DFT results

β-silicon nitride (No. 176) (at 300 K) was studied in r2SCAN, where its median speed of the phonons responsible for heat conduction along the easiest heat-flow direction equals 4.9 km s⁻¹ and its median lifetime of the phonons responsible for heat conduction along the easiest heat-flow direction equals 30 ps.
Within r2SCAN, PrPS (No. 62) (at 600 K) is found to have a median speed of the phonons responsible for heat conduction along the easiest heat-flow direction of 2.0 km s⁻¹ and a median lifetime of the phonons responsible for heat conduction along the easiest heat-flow direction of 5.7 ps.
Within r²SCAN+rVV10, ScSiSe₃ (No. 148) (at 600 K) is found to have a median speed of the phonons responsible for heat conduction along the easiest heat-flow direction of 2.2 km s⁻¹ and a median lifetime of the phonons responsible for heat conduction along the easiest heat-flow direction of 10 ps.
Within r2SCAN, SmPS (No. 62) (at 300 K) is found to have a median speed of the phonons responsible for heat conduction along the easiest heat-flow direction of 1.9 km s⁻¹ and a median lifetime of the phonons responsible for heat conduction along the easiest heat-flow direction of 12 ps.
CsSb(PO4)2 (P-3) (at 300 K) was studied in r2SCAN, where its median heat-carrier speed in the least thermally conductive direction equals 1.4 km s⁻¹ and its median lifetime of heat-carrying phonons along the direction of lowest thermal conductivity equals 9.2 ps.
CuMnP₂O₈ (No. 11) (at 300 K) was studied in r²SCAN+U, where its median heat-carrier speed in the least thermally conductive direction equals 1.6 km s⁻¹ and its median lifetime of heat-carrying phonons along the direction of lowest thermal conductivity equals 6.9 ps.
Sr₂OI₂ (No. 72) (at 300 K) was studied in r²SCAN+rVV10, where its median heat-carrier speed in the least thermally conductive direction equals 1.1 km s⁻¹ and its median lifetime of heat-carrying phonons along the direction of lowest thermal conductivity equals 5.1 ps.
SiAsSe3 (R-3) (at 300 K) was studied in r²SCAN+rVV10, where its median speed of the phonons responsible for heat conduction along the easiest heat-flow direction equals 1.8 km s⁻¹ and its median lifetime of the phonons responsible for heat conduction along the easiest heat-flow direction equals 9.5 ps.
manganese phosphorus trisulfide (MnPS₃) (No. 162) (at 300 K) was studied in r²SCAN+rVV10, where its median speed of the phonons responsible for heat conduction along the easiest heat-flow direction equals 2.9 km s⁻¹ and its median lifetime of the phonons responsible for heat conduction along the easiest heat-flow direction equals 12 ps.
Sr2CuO2I2 (I4/mmm) (at 600 K) was studied in r²SCAN+rVV10, where its median heat-carrier speed in the least thermally conductive direction equals 1.4 km s⁻¹ and its median lifetime of heat-carrying phonons along the direction of lowest thermal conductivity equals 27 ps.
Within r2SCAN, Ge₃SiO₈ (No. 154) (at 600 K) is found to have a median heat-carrier speed in the least thermally conductive direction of 2.0 km s⁻¹ and a median lifetime of heat-carrying phonons along the direction of lowest thermal conductivity of 9.6 ps.
Within r2SCAN, zirconium digermanide (ZrGe₂) (No. 63) (at 300 K) is found to have a median heat-carrier speed in the least thermally conductive direction of 2.1 km s⁻¹ and a median lifetime of heat-carrying phonons along the direction of lowest thermal conductivity of 16 ps.